formula, space group, case, method, remark, ¹⁷O principal hyperfine coupling constant (smallest in magnitude) [MHz], principal component of A(¹⁷O) with the second-largest magnitude [MHz], largest-magnitude principal value of the ¹⁷O hyperfine tensor [MHz], core contribution to the ¹⁷O Fermi contact term [MHz]
monoclinic ZrO2, P21/c, "Hf on Zr's site next to Si on Zr's site, charge -1, spin 1/2, about C1 symmetry, nucleus: O with 1 Si at 1.67 Å and 2 Zr at 2.12 to 2.20 Å, 1.67 Å from the atom with the most spin", HSE06, -, -41.0, -41.9, -69.9, 6.82
MgO, Fm-3m, "N on O's site next to a vacancy of Mg, charge -1, spin 1, about C2v symmetry, nucleus: O with 6 Mg at 2.10 to 2.11 Å, 5.93 Å from the atom with the most spin, mean of 2 alike", HSE06, -, 0.01, 0.02, -0.60, 0.13
sapphire (Al₂O₃), -, "H–Zr defect pair (Hᵢ–Zr(Al)), charge +1, spin 1/2, about C1 symmetry, nucleus: O with 3 Al at 1.85 to 1.98 Å, 1 Zr at 2.01 Å and 1 H at 2.07 Å, 2.07 Å from the atom with the most spin, mean of 2 alike", HSE06, this charge is never the stable one, 0.02, 0.13, -21.4, 5.10
m-HfO₂, -, "Mg–C defect pair (Mg(Hf)–C(O)), charge +1, spin 1/2, on the O site with 3 Hf at a mean 2.08 Å, about C1 symmetry, nucleus: O with 3 Hf at 2.08 to 2.23 Å and 1 Mg at 2.10 Å, 3.12 Å from the atom with the most spin", HSE06, -, -10.4, -10.5, -20.3, 2.39
cubic Y2O3, Ia-3, "Ge on Y's site next to Ge on Y's site, charge -1, spin 1/2, on the Y site with 6 O at a mean 2.28 Å and the Y site with 6 O at a mean 2.28 Å, about C1 symmetry, nucleus: O with 1 Ge at 1.84 Å and 3 Y at 2.35 to 2.44 Å, 1.84 Å from the atom with the most spin", HSE06, this charge is never the stable one, -42.4, -42.6, -84.0, 10.5
beta-Ga₂O₃, -, "vacancy–vacancy defect pair (Vac(O)–Vac(O)), charge +1, spin 1/2, on the O site with 3 Ga at a mean 1.91 Å and the O site with 3 Ga at a mean 1.87 Å, about C1 symmetry, nucleus: O with 4 Ga at 1.91 to 2.08 Å, 4.23 Å from the atom with the most spin", HSE06, this charge is never the stable one, -33.7, -34.2, -44.9, 2.08
wurtzite ZnO, P63mc, "Cu on Zn's site next to In on Zn's site, charge +1, spin 1/2, about C1 symmetry, nucleus: O with 1 Cu at 1.93 Å and 3 Zn at 1.98 to 1.99 Å, 1.93 Å from the atom with the most spin", HSE06, -, -22.7, -22.8, -65.8, 11.2
bixbyite In2O3, Ia-3, "Tc on In's site, charge +1, spin 3/2, on the In site with 6 O at a mean 2.18 Å, about S6 symmetry, nucleus: O with 4 In at 2.12 to 2.24 Å, 4.01 Å from the atom with the most spin, mean of 6 alike", HSE06, -, -0.20, -0.25, -0.74, 0.01
HfZrO4, Pc, "F on O's site next to Ti on Hf's site, polar orthorhombic phase, Hf and Zr in alternate (001) planes, charge +2, spin 1/2, on the O site with 1 Hf and 2 Zr at a mean 2.11 Å, about C1 symmetry, nucleus: O with 1 Ti at 2.10 Å, 1 Hf at 2.16 Å, 1 O at 2.22 Å and 1 Zr at 2.36 Å, with the most spin", HSE06, -, 27.5, 29.2, -248, 80.1
α-quartz SiO₂, P3₂21, "Zr–P defect pair (Zr(Si)–P(Si)), charge 0, spin 1/2, about C1 symmetry, nucleus: O with 1 P at 1.60 Å and 1 Si at 1.63 Å, 1.6 Å from the atom with the most spin", HSE06, this charge is never the stable one, -34.5, -34.8, -51.3, 3.44
alpha-quartz GeO₂, P3₁21, "H–H defect pair (Hᵢ–Hᵢ), charge +1, spin 1/2, about C1 symmetry, nucleus: O with 2 Ge at 1.73 to 1.74 Å, 1.74 Å from the atom with the most spin", HSE06, this charge is never the stable one, -106, -106, -129, 3.05
hexagonal La₂O₃, -, "Si–N defect pair (Si(La)–N(O)), charge +3, spin 1/2, on the O site with 4 La at a mean 2.39 Å, about C1 symmetry, nucleus: O with 1 Si at 1.64 Å and 3 La at 2.43 to 2.59 Å, 2.75 Å from the atom with the most spin", HSE06, -, -1.23, -1.45, -9.66, 1.98